C_i near the SiO2/4H-SiC(11-20) interface (0.9 Å into the amorphous SiO2 from interface 1, bonded to 1 C + 1 O at charge +2, bonded to 1 O at charge -2) was studied in HSE06 (remark: one site in one model; includes a wider rearrangement of the stack; the defect moves or rebonds away from this site; this method missed its lab check), where its Et − Ev (+2/0), 4H-SiC equals 0.39 eV, its +2/0 transition level below the CBM of 4H-SiC equals 2.74 eV, its Fermi level above the amorphous SiO2 VBM at which charge states +2 and 0 have equal formation energy equals 2.78 eV and its conduction band minimum of amorphous SiO2 minus the (+2/0) charge transition level equals 4.69 eV.